DFT results

Sc-Fe-Sn compound Sc6FeSn2 [P-62m, hexagonal] by r²SCAN → Re(ε) at 633 nm 2.0, imaginary part of the dielectric function at 633 nm 14
Ag-Hf-Sn compound Ag2HfSn [P4/mmm, tetragonal] by r²SCAN → ρ × λ (worst axis) 29.5 ×10⁻¹⁶ Ω m²
potassium iron fluoride K3Fe5F15 [Pbam, orthorhombic] by r2SCAN+U → density of electronic states at εF 0.35 per eV per atom
Sc-Mg-Ti compound Sc5Mg4Ti [P4/mmm, tetragonal] by r²SCAN → Re(ε) at 633 nm -5.7, imaginary part of the dielectric function at 633 nm 15